Computed values

Crystal & Space group & Case & Functional & Remark & Result \\
\hline
InGaAsSb & I212121 & neutral In-on-Sb antisite, 32-atom cell & DFT-PBEsol & - & average outward displacement of the defect's nearest neighbors -0.004 Å; largest host-atom relaxation distance 0.127 Å \\
Ca2LaYGa4SiGe3 & Cm & - & MACE-MPA-0 (machine-learned potential) & - & bulk modulus K 58 GPa \\
tin zinc selenide SnZnSe$_{2}$ & No. 186 & 2D sheet, 3 layers & r2SCAN-L & doubtful & E$_{vac}$ − E$_{CBM}$ 6.2 eV \\
GeSb$_{2}$Te$_{4}$ & - & neutral vacant Ge site in a sheet, 28-atom cell, from the pure elements & DFT-PBEsol & - & energy of formation 1.5 eV \\
strontium tin germanide Sr$_{2}$SnGe$_{2}$ & No. 127 & neutral antisite Ge on the Sn sublattice, 30-atom cell & HISS & doubtful: the cell's symmetry or starting geometry may have kept it from a lower structure & electronic DOS in a window of about ±0.4 eV centered on the Fermi energy 0.357 states/eV per atom \\
Ag$_{2}$HgSnS$_{2}$Te$_{2}$ & No. 42 & Ag-site Pb, 1 in 8 & DFT (r2SCAN) & - & ΔE$_{sub}$ 0.3 eV \\
Rb$_{2}$HgGeSe$_{4}$ & No. 121 & (001) slab, 6.9 Å film & DFT (r2SCAN) & - & E$_{vac}$ − E$_{VBM}$ 5.7 eV \\
intermetallic Sr$_{3}$In$_{11}$ & No. 12 & Sr-site K (12-fold site), 1 in 6 & vdW-DF-cx & doubtful: it includes the strain energy of another functional's geometry & ΔE$_{sub}$ 1.1 eV \\
intermetallic IrFe$_{4}$Ru$_{4}$ & No. 139 & - & optPBE-vdW & - & magnetization M 0.6 μ_B/atom \\
MgHgZnS3 & P3m1 & - & DFT (r2SCAN) & - & a 3.987 Å; c-axis lattice parameter 19.75 Å \\
tantalum palladium nickel telluride TaPdNiTe$_{3}$ & - & neutral vacant Te site (next to 3 Pd and 1 Ta) in a sheet, 36-atom cell, from the pure elements & DFT-PBEsol & - & energy of formation 2.0 eV \\
Ca2Rh & Fm-3m & (111) surface, 15.7 Å film & DFT-PBEsol & - & work function φ 2.6 eV \\
strontium indium tin oxide SrIn$_{2}$SnO$_{6}$ & No. 148 & (11$\bar{2}$0) slab, 8.3 Å film & hybrid DFT (HSE06) & - & E$_{vac}$ − E$_{VBM}$ 7.3 eV \\
Hf2FeIr2CuGa2 & P-4m2 & neutral Fe vacancy, 32-atom cell & PBEsol+DMFT & - & largest long-lived d-shell local moment in the paramagnetic state 0.783 μ_B; largest instantaneous d-shell magnetic moment 1.856 μ_B \\
intermetallic SrZnIn$_{3}$ & No. 42 & - & DFT (LDA) & - & electronic DOS in a window of about ±0.4 eV centered on the Fermi energy 0.313 states/eV per atom \\
barium strontium calcium selenide BaSr$_{2}$CaSe$_{4}$ & No. 10 & Se-site Sb (next to 2 Ba, 1 Ca and 3 Sr), 1 in 16 & N12 & - & total spin moment m$_{s}$ of the cell 0.999 μ_B; largest local magnetic moment (spin contribution) 0.245 μ_B \\
intermetallic Pd$_{7}$Ni$_{5}$ & No. 12 & (100) slab, 5.4 Å film & MEAM (force field) & - & surface energy 1.7 J/m2 \\
strontium gold phosphide SrAuP & No. 47 & - & DFT (LDA) & doubtful: it includes the strain energy of another functional's geometry & E$_{form}$ -0.9 eV atom⁻¹ \\
hafnium titanium nitride Hf$_{5}$TiN$_{6}$ & No. 10 & N-site O (site 4 of 4), 1 in 12 & r2SCAN+SOC & - & electronic DOS in a window of about ±0.4 eV centered on the Fermi energy 0.328 states/eV per atom \\
NbCuSn & Pnma & (010) surface, 3.9 Å film & hybrid DFT (HSE06) & - & work function φ 4.4 eV \\
intermetallic Zr$_{4}$IrPt & No. 124 & (101) slab, 8.4 Å film & hybrid DFT (HSE06) & - & electronic DOS in a window of about ±0.2 eV centered on the Fermi energy 0.749 states/eV per atom \\
intermetallic Ti$_{2}$V$_{3}$Ir & No. 166 & - & DFT-PBEsol & - & electronic DOS in a window of about ±0.4 eV centered on the Fermi energy 0.752 states/eV per atom; G$_{H}$ 81.87 GPa; Hill Young's modulus E$_{H}$ 216.2 GPa; c$_{11}$ 284.3 GPa; c$_{12}$ 134.0 GPa; c$_{13}$ 159.9 GPa \\
Ca2PtAl3 & R-3m & - & LAK & - & E$_{form}$ -0.7 eV atom⁻¹ \\
magnesium rhodium nickel carbide MgRh$_{2}$NiC & No. 123 & - & MS-PBEl & - & electronic DOS in a window of about ±0.4 eV centered on the Fermi energy 0.409 states/eV per atom \\